Simulation summary

With WC, we obtain for monoclinic HfTaSi3Ge (Cm) a calculated electronic band gap of 0.00 eV.